Crystal  Symmetry  Case  Functional  Remark  Result  observed
BaZrO3  I4/mcm  +4.5% shear strain between [110] and [001]  r²SCAN+D3(BJ)-ATM  -  softest optical mode frequency at q = 0 (negative if unstable) 34.54 1/cm; mean clamped-ion dielectric constant 4.497; zero-frequency electronic refractive index (directional average) 2.121  unstrained BaZrO3 (Pm-3m): electronic permittivity = 4
Cd3GaIn2P3Se3  Cm, No. 8  at 1 GPa  DFT-HSE06  -  V/N 25.7 Å³/atom  -
CoNiZn2  P4/mmm  -  rSCAN  -  DOS near E_F (about ±0.2 eV) 0.553 states/eV per atom; mean magnitude of the group velocity on the Fermi surface 3.393 10⁵ m/s  -
CaMgNi2P2  P-3m1, No. 164  -  WC  -  DOS near E_F (about ±0.2 eV) 0.458 states/eV per atom  -
GaOsTl  I4mm, No. 107  -  DFT-PBEsol  -  bulk modulus B 110 GPa  -
Br2Cl2ORbV  C2, No. 5  -  SOGGA  doubtful  reciprocal of the direction-averaged inverse hole effective mass 3.408 m_0  -
ordered Sr0.5Ca0.5O  I41/amd, No. 141  -  DFT-r2SCAN  -  softest optical mode frequency at q = 0 (negative if unstable) 143.0 1/cm; average κ_L at room temperature 7.772 W/m·K; lattice thermal conductivity perpendicular to the c axis at room temperature 7.728 W/m·K; lattice thermal conductivity in the c direction at room temperature 7.860 W/m·K; isotopically pure lattice thermal conductivity κ_pure at room temperature, averaged over x, y and z 7.798 W/m·K  -
delafossite CuO2Y  R-3m, No. 166  -  MACE-MPA-0 (machine-learned potential)  -  formation energy from the elements -2.50 eV atom⁻¹  -
CrLi8  I4/mmm, No. 139  -  DFT-PBEsol  -  DOS near E_F (about ±0.2 eV) 0.423 states/eV per atom; spin polarisation in the vicinity of the Fermi level -11.75 %; VRH shear modulus G 7.95 GPa; E_VRH 20.60 GPa; elastic modulus C11 33.71 GPa; elastic modulus C12 2.43 GPa  -
Co2NiTi  P4/mmm, No. 123  -  EAM (force field)  -  V/N 12.5 Å³/atom  -
KRhTe2  P-3m1  -  PET-MAD-S 1.6 (machine-learned potential)  -  elastic modulus C44 22.26 GPa; Poisson's ratio (Hill) 0.276; polycrystalline longitudinal elastic wave velocity v_l 3.579 km s⁻¹; v_t (polycrystal) 1.990 km s⁻¹; Debye temperature derived from elastic moduli 217.3 K  -
BaHInSi  P3m1, No. 156  -  PET-OMAD-S (machine-learned potential)  without LO-TO splitting  maximum zone-center phonon frequency (no LO-TO splitting) 916 1/cm  -
AgAuCu2Sn2  I4mm, No. 107  -  MS0  doubtful: it includes the strain energy of another functional's geometry  formation energy from the elements -0.08 eV atom⁻¹  -
Cl2HgO2SnSr  Cm, No. 8  -  DFT-r2SCAN  -  formation energy from the elements -1.73 eV atom⁻¹  -
AlIn2Y3  P4/mmm, No. 123  -  r²SCAN+SOC  -  formation energy from the elements -0.57 eV atom⁻¹  -
SSb2SeTe  P2/m, No. 10  -  HSE06+D3(BJ)  -  calculated E_g 0.29 eV  -
Ag2Ni2SbSn  P4mm, No. 99  -  r²SCAN+rVV10  -  formation energy from the elements 0.06 eV atom⁻¹  -
Br6HfNa2  C2/m, No. 12  -  DFT-PBEsol  -  softest optical mode frequency at q = 0 (negative if unstable) 32.48 1/cm; mean clamped-ion dielectric constant 3.556; zero-frequency electronic refractive index (directional average) 1.886  -
NSc2  P-3m1, No. 164  -  DFT-r2SCAN  -  formation energy from the elements -1.41 eV atom⁻¹  -
Br2Cl4Rb2Ti  I4/mmm, No. 139  +1.6% biaxial strain in the (001) plane  PET-OMat-S+D3(BJ) (machine-learned potential)  -  total energy per atom referenced to zero strain 0.795 meV atom⁻¹; half-trace of the in-plane stress tensor (compression negative) 0.261 GPa  -
ZnAl2Se4 (zinc aluminum selenide)  I-42m, No. 121  -  DFT-HSE06  -  cell parameter a 5.452 angstrom; unit-cell edge length c 11.39 angstrom; mass per unit volume 4.270 g/cc; mean nearest-neighbour distance 2.418 angstrom; minimum first-shell coordination distance d_min of Zn 2.470 angstrom; maximum first-shell bond length around zinc 2.470 angstrom  ZnAl2Se4 (I-4): density = 4.37 g/cm³ (direct experimental density, not x-ray)
Mg5Pd  P-62m, No. 189  -  DFT-HSE06  -  calculated E_g 0.00 eV  -
CaLaPd2Sb2  P-3m1, No. 164  on the lattice of BaLaPd2Sb2  DFT-PBEsol  -  mean nearest-neighbour distance 2.905 angstrom; average nearest-neighbor distance at the 12-coordinate Ca site 3.476 angstrom  -
HfCoGe2  P4/nmm  +1.5% biaxial strain in the (110) plane  DFT-HSE06  -  V/N 16.0 Å³/atom  -
KO2RbTl2  Cm, No. 8  -  DD-RSH-CAM  -  calculated direct gap E_g,dir 3.208 eV  -
Al5As2InN4  R3, No. 146  +0.8% biaxial strain in the (0001) plane  DFT-r2SCAN  -  strain component in the direction normal to (0001) -0.467 %  -
Cd6SSe5  P31m, No. 157  -  DFT-PBEsol  -  average κ_L at room temperature 6.869 W/m·K; lattice thermal conductivity perpendicular to the c axis at room temperature 6.636 W/m·K; lattice thermal conductivity in the c direction at room temperature 7.335 W/m·K; isotopically pure lattice thermal conductivity κ_pure at room temperature, averaged over x, y and z 7.022 W/m·K  -
Ta3Pd  Pm-3n  -  r²SCAN-L  -  DOS near E_F (about ±0.2 eV) 1.062 states/eV per atom  -
Co2NbZn  Fm-3m, No. 225  +2.4% biaxial strain in the (001) plane  PET-OMat-S (machine-learned potential)  -  total energy per atom referenced to zero strain 7.585 meV atom⁻¹; half-trace of the in-plane stress tensor (compression negative) 3.959 GPa  -
Ti5W  R32, No. 155  -  DFT-r2SCAN  -  V/N 16.9 Å³/atom  -
B20 NiSi  P213  -  DFT-PBEsol  -  softest optical mode frequency at q = 0 (negative if unstable) 118.0 1/cm  -
CrB-type yttrium monosilicide  -  -1.5% uniaxial strain along [010]  CHGNet 0.3.0 (machine-learned potential)  -  total energy per atom referenced to zero strain 0.876 meV atom⁻¹; applied uniaxial stress (σ > 0 for tension) -0.807 GPa  -